crystal  space group  case  functional  remark  energy of formation [eV]
lanthanum selenide LaSe2  C2/m  neutral Cu interstitial, Se-rich case, periodic cell with 24 atoms  PET-MAD-S 1.6 (machine-learned potential)  -  1.07
Pd3Bi intermetallic  Pmma  neutral Pd vacancy (site 2 of 4), Bi-rich case, periodic cell with 32 atoms  r²SCAN  -  0.10
SnGe7SeTe7  P1  neutral Se-on-Ge antisite (site 7 of 7), 32-atom cell, chemical potentials of the pure elements  HSE06  doubtful: it includes the strain energy of another functional's geometry  1.21
tin silicide SnSi3  P3m1  neutral native Si interstitial, Si-rich case, periodic cell with 48 atoms  r2SCAN+SOC  doubtful: it includes the strain energy of another functional's geometry  2.74